First-principles data

compound	symmetry	system	functional	remark	Arrhenius activation energy of the c-axis mass-transport diffusion coefficient of Si (not the tracer coefficient) at 300 °C [eV]	log10 of the mass-transport (non-tracer) diffusion coefficient of Si along the c axis in cm²/s at 100 °C	log10 of the mass-transport (non-tracer) diffusion coefficient of Si along the c axis in cm²/s at 300 °C	log10 of the mass-transport (non-tracer) diffusion coefficient of Si along the c axis in cm²/s at 400 °C	D$_0$,c(Si), net-transport diffusivity, not tracer [cm²/s]	activation volume for net-transport (non-tracer) diffusion of Si along the c axis [atomic volumes]
WSi$_2$ (tungsten silicide)	I4/mmm, tetragonal	stoichiometric crystal	r²SCAN + transition-state theory with r²SCAN vibrations	this method missed its lab check on diffusion in compounds; may not be converged with the cell's size; a lower path may exist	3.30	-45.4	-29.8	-25.5	0.2	1.13